Computed values

* C15 TiCr2: RPBE (remark: not checked against measurements) ρλ at constant λ 13.3 ×10⁻¹⁶ Ω m²
* bare Mo(110), reaction Mo(MeCp)(CO)2(NO) → O* + C8H7MoNO2* (Mo(MeCp)(CO)2(NO) = dicarbonyl(methylcyclopentadienyl)(nitrosyl)molybdenum) at a full inhibitor layer of (dimethylamino)trimethylsilane (bound by SiMe3(NMe2) → SiC5H14N* + ½ H2; 2.0 per nm²), less one molecule per cell,, 1.54 nm² cell: optB88-vdW//r²SCAN+rVV10 (remark: not checked against measurements; an unconfirmed saddle) ETS relative to the separated reactants -6.16 eV, transition-state energy relative to the adsorbed state 0.03 eV, TS energy on the inhibited surface relative to that on the uninhibited surface, each at its best site -0.18 eV
* reaction SiCl2I2⁺(g) → SiClI2(g) + Cl⁺(g): ωB97M-V//ωB97X-D3(BJ) (remark: not checked against measurements) dissociation energy D_0 8.01 eV
* low-quartz SiO2 (0001) surface capped with F at 9.7 atoms per nm², etch step (*O)SiF3 + HF(g) → *OH + SiF4(g) (HF breaking the last Si-O back bond; once the site has reacted with 1 HF), supercell cross-section 1.44 nm²: r²SCAN+rVV10 length of the new oxygen–hydrogen bond in the reaction product 0.97 angstrom
* Pca2₁ Hf0.5Zr0.5O2 with 6.25% Ce on the cation sites, (001) film, +1% biaxial strain, one Hf15Zr15Ce2O64 SQS, lowest-barrier unconstrained switching path found, 32 f.u.: HSE06 on r²SCAN+rVV10 geometries (remark: not checked against measurements) energy barrier to polarisation reversal, ΔEb 23.2 meV per formula unit
* amorphous InGaZnO4 with a low mass density of 5.24 g cm⁻³, Ga atom (bonded to 4 O; 2.62 Å from the defect) at interstitial H (charge -1; as a hydroxyl; nearest metals Zn at 2.4 Å, Zn at 2.4 Å, Ga at 2.6 Å, In at 2.9 Å and In at 3.5 Å): r2SCAN meta-GGA (remark: not checked against measurements; a learned potential made the glass; it may ionize in a larger cell; metals trap two of the electrons, and in HSE06 such forms are almost never as stable as charge +1; without the cell's charged background, about 0.2 eV higher per unit of positive charge; with the core hole its sign may differ) initial-state contribution to the Ga 1s binding energy shift from the average over Ga atoms in the defect-free film -0.53 eV, initial-state Ga 1s core-level binding energy shift relative to the same atom in the defect-free structure -0.17 eV
* antipolar orthorhombic Pbca ZrO2, in-plane lattice fixed to the polar phase's (001) plane at +2% biaxial strain, most stable orientation of this phase: r2SCAN meta-GGA (remark: not checked against measurements) pseudocubic short-axis length 4.964 angstrom, bpc (apc ≤ bpc ≤ cpc) 5.173 angstrom, pseudocubic long-axis length 5.392 angstrom
* Sc- and Nb-codoped o-ZrO2 (Pca2₁), Sc at 3.12% and Nb at 3.12% of the cation sublattice, stress-free, single Zr30ScNbO64 special quasirandom structure, collective polarization reversal through the nonpolar tetragonal intermediate: GGA-PBEsol (remark: not checked against measurements) energy barrier to polarisation reversal, ΔEb 40.5 meV per formula unit, ΔE between final and initial polarization states, E_final − E_initial, with dopants kept on their original sites -0.2 meV per formula unit, ferroelectric polarization Ps along c, half of the total reversal 2P_s 54.5 μC/cm²
* *SiHF → *SiF + *H on the Ni/Si-terminated NiSi(111) facet: rev-vdW-DF2 (remark: not checked against measurements) ΔE_rxn (species adsorbed separately) -0.76 eV
* Er-substituted GaN in the layered hexagonal phase, kept flat, with Er at 4.17% cation-site occupancy, fully relaxed, single Ga46Er2N48 SQS: r²SCAN+rVV10 (remark: not checked against measurements) E − Ewz 455.2 meV per formula unit
* amorphous phase of In-Ga-Zn-O with 5:1:6 cation stoichiometry, O atom (bonded to 1 In, 1 Ga and 2 Zn at 1.83 to 2.24 Å), defect-free quenched configuration #1: LAK on r²SCAN geometries (remark: such values missed their lab check; a learned potential made the glass) nuclear quadrupole coupling constant C_Q of ¹⁷O -1.97 MHz
* Pd adatom on free-standing single-layer 1T-PtSe2 with a V_Pt monovacancy: r²SCAN+rVV10 (remark: this method missed its lab check; a much deeper state that heals the lattice may be missing) binding energy at the most stable site, relative to the free atom (positive = bound) 4.93 eV, formation energy at the most stable site, referenced to bulk Pd -0.49 eV, lowest-energy-site energy with respect to an adatom on the pristine monolayer -2.22 eV
* wurtzite gallium nitride, rhodium atom occupying a gallium lattice site (Rh_{Ga}): DD-RSH-CAM highest stable defect charge state 2 e, q_min (lowest stable charge state) -1 e
* diamond (Fd-3m structure) in which boron substitutes for 1.56% of the carbon atoms (2.8×10²¹ impurities per cubic centimeter), periodic neutral impurities, r2SCAN lattice of the undoped host, spin-orbit coupling neglected: TASK on r²SCAN geometries (remark: not checked against measurements) VBM energy of the doped crystal relative to the pristine VBM, after alignment at the host cores 0.248 eV, fraction of spectral weight preserved at the valence band edge 96 %, B-projected weight of the valence-band edge 3.7 %, shift of the conduction band minimum on doping, referenced to the host atomic cores 0.129 eV, spectral weight retained by the conduction band edge 98 %, percentage contribution of boron to the conduction band minimum (CBM) 0.8 %
* clean W(110) surface, tetrakis(dimethylamido)zirconium adsorbed on a full inhibitor layer of acetic acid (bound by AcOH → C2H3O2* + ½ H2; 7.4 per nm²), simulation cell cross-section 1.48 nm²: r²SCAN+rVV10 shortest H–O distance between the molecule and an inhibitor (H in the molecule, O in the inhibitor) 2.39 angstrom, precursor Zr height above the top non-hydrogen atom of the undisturbed layer 4.4 angstrom, Q_Bader(adsorbate) 0.01 e
* amorphous In-Ga-Zn oxide (In:Ga:Zn = 1:2:1), O atom (bonded to 2 Ga and 1 Zn; 3.83 Å from the defect) at an O vacancy holding one H (charge -1; as H on metal; the missing O was bonded to 1 In, 1 Ga and 1 Zn; nearest metals In at 2.0 Å, Zn at 2.1 Å, Ga at 2.6 Å, Ga at 3.2 Å and Zn at 3.5 Å): r2SCAN meta-GGA (remark: not checked against measurements; a learned potential made the glass; metals trap two of the electrons, and in HSE06 such forms are almost never as stable as charge +1; includes a lasting rearrangement of the glass; without the cell's charged background, about 0.2 eV higher per unit of positive charge; with the core hole its sign may differ) initial-state contribution to the O 1s binding energy shift from the average over O atoms in the defect-free film 0.36 eV, initial-state O 1s core-level binding energy shift relative to the same atom in the defect-free structure 0.13 eV
* Si(100)-(2×1), with one H on each dimer atom, etch step H2O2(g) → H2O (near the surface, with no covalent bond to it) + O (on the site's own Si and its neighbour Si), with the surface's Si-Si parted (the first reaction of H2O2 near the Si-Si back bond of (*O)(*Si)(*SiH)SiH; O inserted in one of its back bonds), 1.18 nm² cell: HSE06-D3(BJ)//r²SCAN+rVV10 with a CCSD(T) cluster correction (remark: not checked against measurements) E_ads of the reactant prior to reaction (more negative = stronger binding) -0.32 eV, reaction energy relative to the separated reactants -5.97 eV
* process C6F12O(g) + e⁻ → CF3CF2C(O)C(CF3)2⁺(g, rearranged) + F(g) + 2e⁻, parent molecule: perfluoro(2-methyl-3-pentanone): ωB97M-V//ωB97X-D3(BJ) thermodynamic energy threshold E_thr at 0 K 12.47 eV
* Ti(CH3)2(ads) → Ti(CH3)(ads) + CH3(ads) on C54-phase TiSi2(111) with Si termination: harmonic transition-state theory on optB88-vdW//rev-vdW-DF2 (remark: the same calculation in rev-vdW-DF2 missed its lab check on barriers; the saddle is mainly another motion than the bond's breaking) log10 kf(200 °C) in s⁻¹ 7.4, log10 kf(300 °C) in s⁻¹ 8.4, log10 kf(400 °C) in s⁻¹ 9.1, log10 of the reverse rate constant in s⁻¹ at 300 °C, per site at unit coverages 5.3
* amorphous LaAlO3, reaction La-O + NH3 → La-NH2 + H-O of one molecule with one La-O bond, at the bond with the lowest transition state found: r²SCAN+rVV10 (remark: barely checked against measurements; a learned potential made the glass; probably about 0.2 eV too low, to judge by coupled cluster on molecules; the search is unsure in glasses with a metal; the attacked bond doesn't fully break) transition-state energy above the molecule's lowest state beside the bond 0.44 eV
* gallium antimonide in #216, Si substituting for Sb at an intrinsic stacking fault (ISF) on (111), net charge -1 e: r2SCAN meta-GGA (remark: not checked against measurements) dopant segregation energy at the site closest to the fault plane, taken from the side of the polar fault with the lower dopant energy, negative values meaning segregation is favored 0.066 eV, minimum segregation energy over sites near the planar fault, for the side of the polar fault on which the defect has the lower energy, negative if bound to the fault 0.034 eV
* gas-phase reaction cyclo[CH(CH2CH3)CH2CH2CH2CH2CH2] → cyclo[CH(CH2CH3)CH2CH2CH2CHCH] + H2: r²SCAN+rVV10//PBE0-D3(BJ) (remark: not checked against measurements) ΔH_rxn at 298 K 124.0 kJ mol⁻¹
* gas-phase reaction TaCl4(NEt2) → TaCl4(NHEt) + C2H4: PBE0-D3(BJ) (remark: not checked against measurements) heat of reaction at 298 K (ΔH, negative if exothermic) 95.8 kJ mol⁻¹, reaction entropy at a temperature of 298 K and a pressure of 1 bar 173 J/(mol K)
* unimolecular gas-phase decomposition of OAc to CO2 + CH3, parent molecule: the neutral radical of the acetato ligand: B2GP-PLYP-D3(BJ)//ωB97X-D3(BJ) (remark: not checked against measurements) bond dissociation energy D_0 -0.70 eV
* the gas-phase dissociative ionization e⁻ + Mo(NtBu)2H2 → Mo(NtBu)H2⁺ + NtBu + 2 e⁻: B2GP-PLYP-D3(BJ)//ωB97X-D3(BJ) (remark: not checked against measurements; the double hybrid and the other functionals disagree; spin-contaminated) thermodynamic energy threshold E_thr at 0 K 12.35 eV
* conversion of adsorbed Ti(NH3)I2 to adsorbed Ti(NH2)(HI)I on the N/Ti-terminated TiN(100) surface: rev-vdW-DF2 (remark: this method missed its lab check; only an estimate, as no saddle converged; the top lies below the separated reactants or products) forward activation barrier from the adsorbed reactant 1.04 eV
* AlMe2Cl adsorbed on bare hexagonal La2O3(0001), coverage 0.83 per nm², intact: rev-vdW-DF2//r²SCAN+rVV10 (remark: not checked against measurements) Ead with ½ E([AlMe2Cl]2) as the gas-phase reference -1.82 eV
* aqueous half-reaction [Cr(OH)2(H2O)4]⁺ + H⁺ + e⁻ ⇌ [Cr(OH)(H2O)4]⁺ + H2O: r²SCAN-D4/SMD//B3LYP-D4 with 12 explicit outer waters (remark: the method's mean absolute error on like measurements is 0.30 V) E° vs SHE -0.85 V
* *H2O + *Cl → *HCl + *OH on Ir(111): rev-vdW-DF2 (remark: not checked against measurements) ΔE_rxn (species adsorbed separately) 1.40 eV
* gaseous B(CH2Ph)Cl2, name: (benzyl)dichloroborane: r²SCAN-D4//ωB97X-D3(BJ) (remark: this method's mean absolute error is over its lab check's limit) vertical ionization potential 8.71 eV
* gas-phase reaction Ti(NEtMe)4 + NH3 → Ti(NH2)(NEtMe)3 + HNEtMe: transition-state theory on ωB97M(2)//PBE0-D3(BJ) (remark: not checked against measurements; the barrier from the reactants' complex may be much higher) log10(k_obs/s⁻¹) under pseudo-first-order conditions, 100 Pa co-reactant, 200 °C -4.8, log10(k_obs/s⁻¹) under pseudo-first-order conditions, 100 Pa co-reactant, 300 °C -3.7, log10(k_obs/s⁻¹) under pseudo-first-order conditions, 100 Pa co-reactant, 400 °C -2.9
* AlTe/α-In2Se3 heterostructure (GaSe-type monolayer on polar monolayer), 1×1 on 1×1 cells, the polar layer strained to fit, the polar layer's dipole towards GaSe-type AlTe, which lies on its fourfold side: HSE06 on r²SCAN+rVV10 geometries (remark: not checked against measurements) calculated bandgap 1.64 eV